Sn4GeS5Se5 (P3m1, trigonal) was studied in PBE+D3(BJ), where its a equals 3.705 angstrom and its unit cell dimension c equals 29.35 angstrom.
Se substituting for Bi in BaMg2Bi2 (P-3m1) (1 in 12) was studied in PBEsol, where its a equals 4.842 angstrom, its unit cell dimension c equals 8.103 angstrom, its average distance from the dopant site to its 4 nearest neighbors equals 2.832 angstrom and its change in cell volume per atom equals -1.161 %.
Ti3SeS2 (Cm, monoclinic) was studied in PBEsol, where its a equals 8.625 angstrom, its unit cell dimension b equals 3.270 angstrom, its unit cell dimension c equals 6.526 angstrom, its calculated density equals 5.276 g/cm3, its nearest-neighbor distance averaged over all atoms equals 2.453 angstrom and its lattice parameter β (conventional cell) equals 101.3 °.
As measured, Ni2MnIn (Fm-3m) has a = 6.071 Å (L2_1, X-ray diffraction). Ni2MnIn (Fm-3m, cubic) was studied in PBE, where its a equals 6.051 angstrom, its calculated density equals 8.610 g/cm3, its nearest-neighbor distance averaged over all atoms equals 2.620 angstrom and its shortest interatomic distance equals 2.620 angstrom.
Na substituting for Sr in BaSrTi2O6 (P4mm, tetragonal) (1 out of 4) was studied in PBE, where its a equals 3.929 angstrom, its unit cell dimension c equals 8.384 angstrom, its average distance from the dopant site to its 12 nearest neighbors equals 2.853 angstrom and its change in cell volume per atom equals 1.090 %.
Li21AlGa13 (R3, rhombohedral) was studied in PBEsol, where its a equals 11.50 angstrom and its unit cell dimension c equals 13.82 angstrom.
Within PBEsol, a nanosheet of GeSb2SeTe3 is found to have an a of 4.127 angstrom and an out-of-plane distance between the outermost atoms of 10.85 angstrom.
Within r2SCAN, Mg substituting for Ga in GaAl2As3 (P3m1, trigonal) (1 out of 4) is found to have an a of 4.020 angstrom, a unit cell dimension c of 9.916 angstrom, an average distance from the dopant site to its 4 nearest neighbors of 2.560 angstrom and a change in cell volume per atom of 1.295 %.
Ta substituting for Sn in ilmenite MgSnO3 (1 out of 8) was studied in PBEsol, where its a equals 5.299 angstrom, its unit cell dimension c equals 14.10 angstrom, its average distance from the dopant site to its 6 nearest neighbors equals 2.014 angstrom and its change in cell volume per atom equals 0.731 %.
Within PBE, P substituting for Si (site 7 of 7) in GeSi7C8 (P3m1, trigonal) (4.76% P doping) is found to have an a of 3.118 angstrom, a unit cell dimension c of 20.38 angstrom, an average distance from the dopant site to its 4 nearest neighbors of 1.840 angstrom and a change in cell volume per atom of -0.367 %.
Within PBEsol, In2GaAsSb2 (Pmn21, orthorhombic) is found to have an a of 4.417 angstrom, a unit cell dimension b of 13.26 angstrom and a unit cell dimension c of 6.221 angstrom.
Cl substituting for O in ZnO (F-43m) (25% Cl) was studied in PBEsol, where its a equals 4.823 angstrom, its average distance from the dopant site to its 4 nearest neighbors equals 2.463 angstrom and its change in cell volume per atom equals 18.98 %.
ZrTaN2 (P-6m2, hexagonal) was studied in PBEsol, where its a equals 3.038 angstrom and its unit cell dimension c equals 5.529 angstrom.
Ni substituting for Zn (site 2 of 2) in MgCd3Zn4O8 (P3m1, trigonal) (25% Ni doping) was studied in PBEsol, where its a equals 6.715 angstrom, its unit cell dimension c equals 5.454 angstrom, its average distance from the dopant site to its 4 nearest neighbors equals 1.950 angstrom and its change in cell volume per atom equals -0.626 %.
Within PBEsol, Sn substituting for In in InAlAsSb (P3m1) (1 in 9) is found to have an a of 4.341 angstrom, a unit cell dimension c of 7.078 angstrom, an average distance from the dopant site to its 4 nearest neighbors of 2.737 angstrom and a change in cell volume per atom of 0.500 %.
Sn substituting for P (site 1 of 6) in GaAlP2 (Cm, monoclinic) (8.33% Sn doping) was studied in PBE, where its a equals 20.52 angstrom, its unit cell dimension b equals 3.883 angstrom, its unit cell dimension c equals 6.482 angstrom, its average distance from the dopant site to its 4 nearest neighbors equals 2.593 angstrom and its change in cell volume per atom equals 3.132 %.